First-principles data

LDA gives tetragonal CaI2 (space group P42/mnm, no. 136) an energy of formation of -1.99 eV/atom. In experiments on CaI2 (P-3m1), the formation enthalpy is -533.5 kJ/mol (single crystal, 298 K).

SevenNet-l3i5 (machine-learned potential) predicts that hexagonal InSc4GeC2 (space group P-6m2, no. 187) has an energy of formation of -0.63 eV/atom.

LDA predicts that HfTaNbCu (space group F-43m) has an energy of formation of 0.08 eV/atom.

LDA predicts that La2CoSi (space group R3m) has an energy of formation of -0.41 eV/atom.

RPA@r2SCAN predicts that monoclinic SnPdSe4 (space group C2/m, no. 12) has an energy of formation of -0.36 eV/atom.

PBEsol predicts that monoclinic Mn3MgOTe3 (space group C2, no. 5) has an energy of formation of -0.37 eV/atom.

HSE06 gives triclinic CdB2ZrS3O3 (space group P1, no. 1) an energy of formation of -1.71 eV/atom.

BEEF-vdW predicts that rhombohedral Cd4RbP2As (space group R-3m, no. 166) has an energy of formation of -0.21 eV/atom.

LDA gives orthorhombic In4N3As (space group Pmm2, no. 25) (remark: doubtful: it includes the strain energy of another functional's geometry) an energy of formation of -0.06 eV/atom.

PET-MAD-S 1.6 (machine-learned potential) gives cubic Hf3Ge (space group Pm-3m, no. 221) an energy of formation of -0.33 eV/atom.

r2SCAN predicts that tetragonal Ag3RhHf2 (space group P4mm, no. 99) has an energy of formation of -0.25 eV/atom.

r2SCAN gives CuIn2 (space group P4/nmm) an energy of formation of 0.05 eV/atom.